triclinic Nb3MgBi6O18(001) surface (space group P1), top layer 2 O, then 2 Bi, from the bulk band edges
functional: HSE06
electron affinity χ: 4.85 eV

rhombohedral GeAs2Se4(0001) surface (space group R-3m), top layer Se, then As, from the bulk band edges
functional: HSE06
electron affinity χ: 4.40 eV

monoclinic SnTe2S6(40-1) surface (space group C2/m), top layer S, then Te, from the bulk band edges
functional: HSE06
electron affinity χ: 4.79 eV

orthorhombic ErSeO3Cl(001) surface (space group Pnma), top layer OCl, then Se, from the bulk band edges
functional: r2SCAN
remark: 4f levels left out
electron affinity χ: 2.90 eV

triclinic Zn3(HPO4)(SeO3)2·H2O(21-1) surface (space group P-1), top layer O, then HO8Se, from the bulk band edges
functional: r2SCAN
electron affinity χ: 2.71 eV

CdIn2SiAs4 (space group I-42m), (102) surface, ending in As over CdIn2SiAs2, from the bulk band edges
functional: r2SCAN+rVV10
electron affinity χ: 4.59 eV

monoclinic Gd2SiO5(10-1) surface (space group P21/c), top layer O, then 2 O, from the bulk band edges
functional: r2SCAN
electron affinity χ: 1.99 eV

orthorhombic TiSc2O5(100) surface (space group Cmc21), top layer TiSc2O5, then TiSc2O5, from the bulk band edges
functional: r2SCAN
electron affinity χ: 2.76 eV

tetragonal SnMnCa(100) surface (space group P4/nmm), top layer SnMnCa, then SnMnCa, from the bulk band edges
functional: HSE06
electron affinity χ: 3.28 eV

Mg3MoN4 (space group Pmn21), (110) surface, ending in Mg over N and Mg, from the bulk band edges
functional: r2SCAN
electron affinity χ: 1.40 eV

trigonal PdSrTeO6(11-20) surface (space group P312), top layer 2 O, then O, from the bulk band edges
functional: r2SCAN
electron affinity χ: 5.24 eV

orthorhombic K3AsS4(001) surface (space group Pnma), top layer half a plane of S, then 2 K, KS, 2 S, As, As, 2 S, KS, 2 K and 2 S, from the bulk band edges
functional: HSE06
electron affinity χ: 1.87 eV

orthorhombic WZr3N6(010) surface (space group Cmc21), top layer 2 N, then N, from the bulk band edges
functional: r2SCAN
electron affinity χ: 4.26 eV

triclinic C20H44Li2N4(100) surface (space group P-1), top layer H (out of 3 H), then 2 H (out of 3 H) and CH, from the bulk band edges
functional: r2SCAN+rVV10
electron affinity χ: 0.17 eV

monoclinic SnCdAg2Te3S(11-1) surface (space group Cm), top layer Te, then Sn, from the bulk band edges
functional: HSE06
electron affinity χ: 4.68 eV

α-AlF3(0001) surface, top layer half a plane of F, then Al, from the bulk band edges
functional: r2SCAN
electron affinity χ: 4.07 eV